Calculated properties

formula; space group; theory; Re(ε) at 633 nm; absorptive part ε2 of the complex permittivity for 633 nm light
hcp Sc; -; r²SCAN; 1.4; 21
Au13Zn3; P4mm; r²SCAN; -15; 4.5
CaRuRhAs₂; I-4m2; r²SCAN; 4.1; 16
LaSc₃Fe; Pm-3m; r²SCAN; 3.3; 26